{"formula": "InAlP2 (P-4m2) with Ge on 12.5% of the In sites (1.4×10²¹ cm⁻³)", "case": "ordered alloy, periodic array of neutral dopants, at the undoped r2SCAN lattice, no spin-orbit coupling", "xc": "r²SCAN", "remark": "not checked against measurements", "theoretical mean height above the valence band edge of the majority-spin impurity band in the forbidden gap [eV]": 1.64, "theoretical E_bottom(in-gap impurity band, majority spin) − E_V [eV]": 1.23, "theoretical energy above E_v of the top of the majority-spin impurity band in the band gap [eV]": 1.82, "fractional occupancy f of the majority-spin impurity band within the gap [%]": 88, "dopant (Ge) contribution to the spin-majority defect band in the gap [%]": 27, "degree of localisation of the majority-spin in-gap impurity band on the atoms neighbouring Ge [%]": 42}
{"formula": "Br-doped γ-InSe (space group R3m), 6.25% Br on the Se sublattice, 1.1×10²¹ cm⁻³", "case": "bulk layered crystal, periodic array of neutral dopants, site beside 3 In (in its layer's upper half, along z), at the undoped r2SCAN+rVV10 lattice, site symmetry 3m, no spin-orbit coupling", "xc": "TASK on r²SCAN+rVV10 geometries", "remark": "not checked against measurements; another form is close in energy, and other methods may prefer it; its carriers are neither clearly free nor bound", "theoretical mean height above the valence band edge of the majority-spin impurity band in the forbidden gap [eV]": 1.23, "theoretical E_bottom(in-gap impurity band, majority spin) − E_V [eV]": 0.82, "theoretical energy above E_v of the top of the majority-spin impurity band in the band gap [eV]": 1.39, "fractional occupancy f of the majority-spin impurity band within the gap [%]": 100, "dopant (Br) contribution to the spin-majority defect band in the gap [%]": 9, "degree of localisation of the majority-spin in-gap impurity band on the atoms neighbouring Br [%]": 37}
{"formula": "F-substituted 2H-MoS2 (P63/mmc, 2.08% of S replaced, N_F = 7.7×10²⁰ cm⁻³)", "case": "bulk layered crystal, periodic array of neutral dopants, at the undoped r2SCAN+rVV10 lattice, site symmetry m, no spin-orbit coupling", "xc": "r²SCAN on r²SCAN+rVV10 geometries", "remark": "not checked against measurements; another form is close in energy, and other methods may prefer it", "theoretical mean height above the valence band edge of the majority-spin impurity band in the forbidden gap [eV]": 0.27, "theoretical E_bottom(in-gap impurity band, majority spin) − E_V [eV]": 0.22, "theoretical energy above E_v of the top of the majority-spin impurity band in the band gap [eV]": 0.29, "fractional occupancy f of the majority-spin impurity band within the gap [%]": 100, "dopant (F) contribution to the spin-majority defect band in the gap [%]": 6, "degree of localisation of the majority-spin in-gap impurity band on the atoms neighbouring F [%]": 63}
{"formula": "AlSb (space group F-43m) doped with Ge to 1.1×10²¹ cm⁻³ (6.25% substitution of Al)", "case": "periodic array of neutral dopants, at the undoped r2SCAN+rVV10 lattice, no spin-orbit coupling", "xc": "LAK on r²SCAN geometries", "remark": "not checked against measurements", "theoretical mean height above the valence band edge of the majority-spin impurity band in the forbidden gap [eV]": 1.17, "theoretical E_bottom(in-gap impurity band, majority spin) − E_V [eV]": 0.73, "theoretical energy above E_v of the top of the majority-spin impurity band in the band gap [eV]": 1.29, "fractional occupancy f of the majority-spin impurity band within the gap [%]": 94, "dopant (Ge) contribution to the spin-majority defect band in the gap [%]": 20, "degree of localisation of the majority-spin in-gap impurity band on the atoms neighbouring Ge [%]": 51}